(101) surface of α-cristobalite SiO2 with 4.9 Q³ silanols per nm², reaction O-GaMe2* + Me2NNH2 → O-GaMe(NHNMe2)* + CH4 (co-reactant's ligand exchange; following O-H* + GaMe3 → O-GaMe2* + CH4; the grafted Ga is bonded to one O and one OH of the surface), calculated in a cell of 1.63 square nanometers by HSE06-D3(BJ)//r2SCAN+rVV10 with a ωB97M-V cluster correction (remark: r2SCAN+rVV10 missed its lab check on barriers) => reaction barrier with respect to the adsorbed initial state 1.46 eV, relative energy of the TS (separated reactants = 0) 0.19 eV, E(TS) − E(adsorbed products) 0.97 eV